Simulation summary

formula & space group & system & method & remark & result \\
\hline
PbSnSe$_{2}$ & No. 38 & +2% uniaxial strain along [010] & DFT-LDA & - & strain-induced change in total energy 1.976 meV atom⁻¹; uniaxial stress (+ tensile, − compressive) 1.215 GPa \\
A15 Cr$_{3}$Rh & - & +1% biaxial strain in the (001) plane & SevenNet-l3i5 (machine-learned potential) & - & strain-induced change in total energy 3.172 meV atom⁻¹; mean biaxial stress (tension positive) 3.891 GPa \\
LiCuAg$_{3}$Zn$_{4}$ & No. 44 & +1% biaxial strain in the (010) plane & PET-OMat-S (machine-learned potential) & - & strain-induced change in total energy 1.197 meV atom⁻¹; mean biaxial stress (tension positive) 1.253 GPa \\
MoCo$_{4}$Pt & No. 216 & +1% biaxial strain in the (001) plane & EAM (force field) & - & strain-induced change in total energy 1.904 meV atom⁻¹; mean biaxial stress (tension positive) 2.389 GPa \\
Sr$_{3}$Al$_{3}$Si$_{2}$SbO$_{14}$ & No. 150 & +1.5% biaxial strain in the (0001) plane & MACE-MPA-0 (machine-learned potential) & - & strain-induced change in total energy 3.084 meV atom⁻¹; mean biaxial stress (tension positive) 2.456 GPa \\
pseudobrookite-type Sc$_{2}$TiO$_{5}$ & - & +2.4% biaxial strain in the (001) plane, other dimensions held & rigid-ion Morse (force field) & - & strain-induced change in total energy 19.19 meV atom⁻¹; mean biaxial stress (tension positive) 9.355 GPa \\
elemental selenium & No. 20 & -0.5% uniaxial strain along [100] & PET-OMat-S+D3(BJ) (machine-learned potential) & doubtful: it relaxed to a cell whose proportions differ from the given one's by over 8% & strain-induced change in total energy 0.078 meV atom⁻¹; uniaxial stress (+ tensile, − compressive) -0.252 GPa \\
In$_{3}$Ga$_{2}$AlP$_{6}$ & No. 6 & +6.75% shear strain between [010] and [100] & PET-OMat-S (machine-learned potential) & - & strain-induced change in total energy 16.89 meV atom⁻¹; tangential stress 3.427 GPa \\
tetragonal TiIr & - & -2.4% uniaxial strain along [001], other dimensions held & TPSS & doubtful & strain-induced change in total energy 11.79 meV atom⁻¹ \\
Ti$_{2}$SnPtS$_{8}$ & No. 156 & -2.4% biaxial strain in the (0001) plane, other dimensions held & GFN1-xTB (tight binding) & doubtful: it relaxed to a cell whose proportions differ from the given one's by over 8% & strain-induced change in total energy 9.334 meV atom⁻¹; mean biaxial stress (tension positive) -3.872 GPa \\
C6Al2Cl10N2S4 & P-1 & -1% uniaxial strain along [001] & r2SCAN+D3(BJ) & - & strain-induced change in total energy 0.029 meV atom⁻¹; uniaxial stress (+ tensile, − compressive) -0.048 GPa \\
Cu$_{3}$CS$_{4}$ & No. 121 & -0.5% uniaxial strain along [001] & PET-MAD-S 1.6 (machine-learned potential) & - & strain-induced change in total energy 0.092 meV atom⁻¹; uniaxial stress (+ tensile, − compressive) -0.387 GPa \\
Ta$_{4}$SnC$_{2}$Se & No. 187 & +1.5% uniaxial strain along [1-100] & r2SCAN meta-GGA & doubtful & strain-induced change in total energy 1.458 meV atom⁻¹ \\
CdBe$_{4}$S$_{3}$Te$_{2}$ & No. 44 & +1.12% shear strain between [001] and [100] & PET-MAD-S 1.6 (machine-learned potential) & - & strain-induced change in total energy 0.407 meV atom⁻¹; tangential stress 0.567 GPa \\
Fe2Co2Pd3 & R3m & +1.6% biaxial strain in the (0001) plane & MACE-MPA-0 (machine-learned potential) & - & strain-induced change in total energy 5.586 meV atom⁻¹; mean biaxial stress (tension positive) 3.997 GPa \\
CaPS$_{3}$ & No. 148 & +4.5% uniaxial strain along [1-100] & r2SCAN+D3(BJ) & - & strain-induced change in total energy 8.718 meV atom⁻¹; uniaxial stress (+ tensile, − compressive) 2.683 GPa \\
MgTeMoO$_{6}$ & No. 18 & +1% biaxial strain in the (001) plane & rev-vdW-DF2 & - & strain-induced change in total energy 1.457 meV atom⁻¹; mean biaxial stress (tension positive) 2.022 GPa \\
Co$_{2}$AgNi$_{5}$ & No. 3 & -0.75% biaxial strain in the (001) plane & PET-OMat-S (machine-learned potential) & - & strain-induced change in total energy 1.512 meV atom⁻¹; mean biaxial stress (tension positive) -2.824 GPa \\
Cd$_{3}$Hg$_{2}$ZnTe$_{6}$ & No. 156 & +1.6% biaxial strain in the (0001) plane & DFT (PBEsol) & - & strain-induced change in total energy 3.751 meV atom⁻¹; mean biaxial stress (tension positive) 1.177 GPa \\
HgSb$_{2}$SeSCl$_{2}$ & No. 8 & -2% biaxial strain in the (100) plane & PET-OMat-S (machine-learned potential) & doubtful: it relaxed to a cell whose proportions differ from the given one's by over 8% & strain-induced change in total energy 1.936 meV atom⁻¹; mean biaxial stress (tension positive) -0.509 GPa \\
orthorhombic plumbous oxide & - & -1.6% uniaxial strain along [001] & r2SCAN+D3(BJ) & - & strain-induced change in total energy 1.452 meV atom⁻¹; uniaxial stress (+ tensile, − compressive) -1.438 GPa \\
ScTa$_{2}$Ga$_{4}$ & No. 139 & -1.5% biaxial strain in the (001) plane & SevenNet-l3i5 (machine-learned potential) & - & strain-induced change in total energy 4.278 meV atom⁻¹; mean biaxial stress (tension positive) -2.586 GPa \\
Bi$_{2}$GeO$_{5}$ & No. 36 & +3% biaxial strain in the (001) plane & r2SCAN meta-GGA & - & strain-induced change in total energy 13.07 meV atom⁻¹; mean biaxial stress (tension positive) 4.756 GPa \\
Ca$_{2}$Ni$_{6}$SnC & No. 166 & +1.2% biaxial strain in the (0001) plane & r2SCAN meta-GGA & - & strain-induced change in total energy 2.212 meV atom⁻¹; mean biaxial stress (tension positive) 1.827 GPa \\